First-principles data

DFT-HSE06 gives an H interstitial defect near the Al2O3–Al0.25Ga0.75N(0001) interface (2.4 Å into the Al0.25Ga0.75N from interface 2, the N face, (000-1), of Al0.25Ga0.75N against Al2O3, bonded to 1 N at charge +1, bonded to 2 Al + 1 Ga at charge -1) (remark: one site in one model; one charge is only metastable; this method missed its lab check; includes rebonding) an E_T,vert(0→+1) − E_V(Al0.25Ga0.75N) of 0.06 eV, a structural relaxation energy after vertical charging, q = 0 to q = +1 of 4.55 eV and a ΔQ (+1/0) of 4.6 amu^½ Å.
DFT-HSE06 predicts that a near-interface V_Ga for SiO2 on polar-face Al0.25Ga0.75N (1.2 Å into the Al0.25Ga0.75N from interface 2, the N face, (000-1), of Al0.25Ga0.75N against SiO2, at a site bonded to 4 N) (remark: one site in one model; a metastable level; the defect moves or rebonds away from this site; this method missed its lab check) has an E_T,vert(-1→-2) − E_V(Al0.25Ga0.75N) of 2.78 eV, a structural relaxation energy after vertical charging, q = -1 to q = -2 of 0.90 eV, an E_T,vert(-2→-1) − E_V(Al0.25Ga0.75N) of 1.04 eV, a structural relaxation energy after vertical charging, q = -2 to q = -1 of 0.84 eV and a ΔQ (-1/-2) of 2.5 amu^½ Å.